Calculated properties

| Formula | Space group | System | Theory | Remark | Si-29 contact hyperfine constant [MHz] | Anisotropic ²⁹Si hyperfine constant b (A∥ = a + 2b) [MHz] |
|---|---|---|---|---|---|---|
| 4H-silicon carbide | - | substitutional vanadium on the silicon site complexed with interstitial hydrogen, 4H polytype, charge -2, spin 1, on the quasi-cubic site of Si, about Cs symmetry, nucleus: Si with 4 C at 1.84 to 1.96 Å and 1 H at 1.86 Å, 2.97 Å from the atom with the most spin | DD-PBE0 on HSE06 geometries | the isotropic part lacks core polarization | -15.0 | -0.67 |
| diamond cubic silicon | - | interstitial copper, charge 0, spin 1/2, about Td symmetry, nucleus: Si with 4 Si at 2.36 Å, 4.69 Å from the atom with the most spin, mean of 4 alike | DD-PBE0 on HSE06 geometries | probably depends on the cell's size; the isotropic part lacks core polarization | -25.0 | -0.30 |
| polar orthorhombic hafnia | Pca21, no. 29 | carbon–silicon defect pair (C_O–Si_Hf), charge +1, spin 1/2, on the O site with 4 Hf at a mean 2.18 Å, about C1 symmetry, nucleus: Si with 3 O at 1.66 to 1.68 Å and 1 C at 1.85 Å, part of the defect, 1.85 Å from the atom with the most spin | PBEsol on HSE06 geometries | the electron may be partly the host's own; the isotropic part lacks core polarization | 28.3 | -2.91 |
| beta-silicon nitride | - | substitutional niobium on the silicon site, charge 0, spin 1/2, about Cs symmetry, nucleus: Si with 4 N at 1.71 to 1.76 Å, 3.0 Å from the atom with the most spin, mean of 2 alike | r²SCAN on HSE06 geometries | the isotropic part lacks core polarization | -18.2 | 0.52 |
| ZrSiO4 | I41/amd | F on O's site next to Y on Zr's site, charge +1, spin 1/2, about C1 symmetry, nucleus: Si with 4 O at 1.60 to 1.67 Å, 1.67 Å from the atom with the most spin | PBEsol on HSE06 geometries | the isotropic part lacks core polarization | 14.5 | -0.42 |
| HfSiO4 | I41/amd | F on O's site next to P on Si's site, charge -1, spin 1/2, about C1 symmetry, nucleus: Si with 4 O at 1.66 to 1.74 Å and 1 P at 2.45 Å, 2.45 Å from the atom with the most spin | HSE06 | this charge is never the stable one; the isotropic part lacks core polarization | -34.9 | -4.22 |
| zinc blende Si0.5Ge0.5 | F-43m, no. 216 | substitutional technetium on the silicon site, an ordered alloy, charge 0, spin 1/2, about D2d symmetry, nucleus: Si with 4 Ge at 2.40 Å, 7.84 Å from the atom with the most spin, mean of 4 alike | PBEsol on HSE06 geometries | another electronic state than HSE06's; not a gapped ground state in this method; the isotropic part lacks core polarization | -0.38 | -0.20 |
| alpha-quartz silicon dioxide | - | zirconium–zirconium defect pair (Zr_Si–Zr_Si), charge +1, spin 1/2, about C1 symmetry, nucleus: Si with 4 O at 1.61 Å, 4.24 Å from the atom with the most spin | PBEsol on HSE06 geometries | the isotropic part lacks core polarization | -0.27 | -0.23 |
| h-boron nitride | - | boron–silicon defect pair (B_N–Si_B), at the measured lattice, charge 0, spin 1/2, about Cs symmetry, nucleus: Si with 2 N at 1.66 Å and 1 B at 1.76 Å, part of the defect, 1.76 Å from the atom with the most spin | HSE06 | the isotropic part lacks core polarization | -11.2 | -19.4 |
| disilicon dinitride oxide (Si2N2O) | Cmc21, no. 36 | nitrogen–nitrogen defect pair (N_O–N_O), charge -1, spin 1/2, about Cs symmetry, nucleus: Si with 1 O at 1.62 Å and 3 N at 1.72 to 1.73 Å, 3.14 Å from the atom with the most spin, mean of 2 alike | DD-PBE0 on HSE06 geometries | this charge is never the stable one; the isotropic part lacks core polarization | 0.98 | -0.43 |
| monoclinic ZrO2 | P21/c | Mg on Zr's site next to Si on Zr's site, charge -1, spin 1/2, about C1 symmetry, nucleus: Si with 4 O at 1.60 to 1.68 Å, part of the defect, 3.28 Å from the atom with the most spin | r²SCAN on HSE06 geometries | this charge is never the stable one; the isotropic part lacks core polarization | 1.93 | -0.45 |